First-principles data

formula, symmetry, functional, result
CrVZrN3, P3m1, DFT (r2SCAN), average DOS within approximately ±0.2 eV of the Fermi level 0.398 states/eV per atom; spin polarisation of the electronic states near the Fermi level 47.69 %; maximum site-projected spin moment 2.559 Bohr magnetons
CaH2Se2, P-3m1, RPA@r2SCAN, ΔHf -0.85 eV/atom
Cu4Pb2SeSTe4, Cm, PET-OMAD-S (machine-learned potential), K0 50 GPa
Cr3Fe, Cmcm, DFT (r2SCAN), average DOS within approximately ±0.2 eV of the Fermi level 0.880 states/eV per atom; spin polarisation of the electronic states near the Fermi level 39.47 %; maximum site-projected spin moment 2.077 Bohr magnetons